First-principles data

We ran r2SCAN on YbNi$_4$In in F$\bar{4}$3m and found that its maximum local magnetic moment is 0.21 μ_B, its magnetization is 0.11 T, its absolute value of the spin polarization at E$_F$ is 40 % and its E(lowest non-FM order) − E(FM) is 2 meV per magnetic atom. We ran r2SCAN on KFe$_2$As$_2$ in I4/mmm and found that its maximum local magnetic moment is 2.94 μ_B, its magnetization is 0.00 T and its E(lowest non-FM order) − E(FM) is -374 meV per magnetic atom. We ran r2SCAN+U on Mn3O8 in R-3m and found that its maximum local magnetic moment is 2.60 μ_B, its magnetization is 0.48 T, its absolute value of the spin polarization at E$_F$ is 100 % and its E(lowest non-FM order) − E(FM) is 50 meV per magnetic atom. When Mn$_2$CrO$_6$ in P4$_2$/mnm is calculated with r2SCAN+U, the maximum local magnetic moment is 2.56 μ_B, the magnetization is 0.00 T and the E(lowest non-FM order) − E(FM) is -15.7 meV per magnetic atom. We ran r2SCAN on L21 Co$_2$TaGa and found that its maximum local magnetic moment is 1.16 μ_B, its magnetization is 0.45 T, its absolute value of the spin polarization at E$_F$ is 100 % and its E(lowest non-FM order) − E(FM) is 127 meV per magnetic atom. When UOs$_2$ in P6$_3$/mmc is calculated with r2SCAN, the maximum local magnetic moment is 1.81 μ_B, the magnetization is 0.38 T, the absolute value of the spin polarization at E$_F$ is 12 % and the E(lowest non-FM order) − E(FM) is 31 meV per magnetic atom. We ran r2SCAN+rVV10 on Tc3O8Cl2 in C2/m and found that its maximum local magnetic moment is 1.50 μ_B, its magnetization is 0.00 T and its E(lowest non-FM order) − E(FM) is -39 meV per magnetic atom. We ran r2SCAN+rVV10 on Mg7Fe4O8(OH)10 in Cm (remark: the magnetic order is undecided) and found that its maximum local magnetic moment is 3.86 μ_B, its magnetization is 0.17 T and its E(lowest non-FM order) − E(FM) is -252 meV per magnetic atom. When Mn$_2$FeTaO$_6$ in R$\bar{3}$ is calculated with r2SCAN, the maximum local magnetic moment is 4.09 μ_B, the magnetization is 0.00 T and the E(lowest non-FM order) − E(FM) is -210 meV per magnetic atom. We ran r2SCAN on γ′-tetrairon nitride in Pm$\bar{3}$m and found that its maximum local magnetic moment is 3.12 μ_B, its magnetization is 2.33 T, its absolute value of the spin polarization at E$_F$ is 60 % and its E(lowest non-FM order) − E(FM) is 113 meV per magnetic atom. In the lab, it shows an ordered moment of 3 μB (for Fe, corner site) and a saturation magnetisation of 1.74 T (298 K). We ran r2SCAN on Y$_5$Sn$_3$ in P6$_3$/mcm (remark: the magnetic order is undecided) and found that its maximum local magnetic moment is 0.04 μ_B, its magnetization is 0.02 T, its absolute value of the spin polarization at E$_F$ is 1 % and its E(lowest non-FM order) − E(FM) is 0.0 meV per magnetic atom. When Ti3As2Se in P63/mmc is calculated with r2SCAN, the maximum local magnetic moment is 0.53 μ_B, the magnetization is 0.00 T, the absolute value of the spin polarization at E$_F$ is 0.0 % and the E(lowest non-FM order) − E(FM) is -9 meV per magnetic atom.